{"compound": "alpha-Ti", "space_group": "P63/mmc", "system": "Al migration by the vacancy mechanism, path: the lowest for long-range travel within one plane, on Ti's site, paired with a vacancy of Ti", "method": "DFT (PBEsol)", "activation barrier for hopping [eV]": 0.86}
{"compound": "Nb2N", "space_group": "P-31m", "system": "Al migration by the interstitial mechanism", "method": "HSE06 on r2SCAN geometries", "remark": "not checked against measurements; a hybrid on so coarse a k-mesh is unreliable in a metal", "migration energy in the (001) plane [eV]": 2.11}
{"compound": "Al self-interstitial migration along the CsCl-type RhAl Σ3[1-10](112) STGB", "method": "RPBE", "remark": "not checked against measurements; a path might leave an antisite behind", "[11-1] migration barrier [eV]": 0.96, "migration barrier along the easiest direction, referenced to bulk [eV]": 0.27, "migration barrier in the easiest direction minus the bulk's, plus the segregation energy [eV]": -2.57}
{"compound": "monoclinic HfO2", "space_group": "P21/c", "system": "Sn migration by the interstitial mechanism, path: the lowest for long-range travel within one plane, charge +4", "method": "r2SCAN meta-GGA", "remark": "not checked against measurements", "activation barrier for hopping [eV]": 2.44}
{"compound": "diffusion of the Ni self-interstitial in bulk NiAl", "method": "RPBE", "remark": "the same calculation in r2SCAN missed its lab check", "barrier to migration [eV]": 0.18}
{"compound": "β-gallia", "space_group": "C2/m", "system": "S hopping between interstitial positions, path: the lowest for long-range travel along one line, charge +2", "method": "r2SCAN meta-GGA", "remark": "not checked against measurements", "activation barrier for hopping [eV]": 0.88}
{"compound": "tungsten carbide (WC)", "space_group": "P-6m2", "system": "Ni hopping between interstitial positions", "method": "PBEsol on r2SCAN geometries", "remark": "not checked against measurements", "migration energy in the (001) plane [eV]": 3.66, "upper bound on the migration barrier for three-dimensional diffusion [eV]": 5.64, "formation energy of the highest transition state for Ni migration, referenced to bulk Ni [eV]": 9.05}
{"compound": "diffusion of the Sc vacancy in bulk L12 Al3Sc", "method": "RPBE", "remark": "not checked against measurements", "barrier to migration [eV]": 3.23}